Calculated properties

Calculations on BS2SeY4 (space group Imma) (Imma configuration, 62% heteroatomic pairs) with DFT-PBEsol yield a bulk modulus of 98 GPa.

Calculations on As2HgP2Zn (space group C2) (C2 configuration, 50% heteroatomic pairs) with SCAN+rVV10 (remark: doubtful: it includes the strain energy of another functional's geometry) yield an energy relative to the C2 order with 67% unlike pairs of 2.491 meV/atom.

With DFT-PBEsol, we obtain for Hg3PbS2Se2 (space group Fmm2) a formation energy of -0.19 eV/atom.

With rev-vdW-DF2, we obtain for indium(III) antimonide (InSb) (space group P-6m2) (at the lattice parameters of InBi) a density of states within about 0.2 eV of the Fermi level of 0.592 states/eV per atom and a mean Fermi velocity of 8.744 10⁵ m/s.

With DFT-r2SCAN, we obtain for CoGe3Mn3Ru (space group P6_322) (remark: doubtful: it includes the strain energy of another functional's geometry) a formation energy of -0.16 eV/atom.

With DFT-r2SCAN, we obtain for C3N6Y2 (space group C2/m) (biaxial ε∥ = +2.4%, (001) plane) (remark: doubtful) a hole mass (harmonic mean over directions) of 1.564 m_e.

With DFT-PBEsol, we obtain for BaZn2Bi2 (space group P-3m1) a volume of 30.1 Å³/atom.

With DFT-r2SCAN, we obtain for Cl6Ni2Pb (space group P-31m) a net magnetic moment of 0.44 μB/atom.

With DFT-HSE06, we obtain for CaPb2S3 (space group I4/mmm) a volume of 25.6 Å³/atom.

With HSE06+D3, we obtain for antimony oxybromide (SbOBr) (space group P4/nmm) (+4.5% biaxial strain parallel to (001), zero out-of-plane strain) a calculated smallest direct gap of 2.657 eV, a hole mass (harmonic mean over directions) of 0.860 m_e, an energy relative to the unstrained cell of 41.62 meV/atom and a mean in-plane stress, positive in tension of 6.679 GPa.

Calculations on BaMgCu2P2 (space group P-3m1) (-3% biaxial strain in the (10-10) plane) with DFT-r2SCAN yield a density of states within about 0.2 eV of the Fermi level of 0.070 states/eV per atom, an energy relative to the unstrained cell of 15.77 meV/atom and a mean in-plane stress, positive in tension of -4.432 GPa.

Calculations on CdS3SeSn3 (space group R3m) with DFT-r2SCAN yield a calculated smallest direct gap of 0.252 eV.

Calculations on CaNaP (space group F-43m) with DFT (LDA) yield a bulk modulus of 43 GPa.

Calculations on beta-cristobalite silicon dioxide (space group I-42d) (biaxial ε∥ = -2.4%, (100) plane) with DFT-PBEsol (remark: doubtful: two programs disagree under PBEsol) yield a hole mass (harmonic mean over directions) of 5.360 m_e.

Calculations on Nb2Se2Si (space group R-3m) with rev-vdW-DF2 yield a formation energy of -0.60 eV/atom.

With revTPSS, we obtain for Ba2AuAg3Sn4 (space group P-4m2) (remark: doubtful: it includes the strain energy of another functional's geometry) a formation energy of -0.47 eV/atom.